Simulation summary

| compound | symmetry | theory | electronic density of states near the Fermi level (within about 0.2 eV) [states/eV per atom] |
|---|---|---|---|
| Ti2CuAl | Pmmm | PBEsol | 0.961 |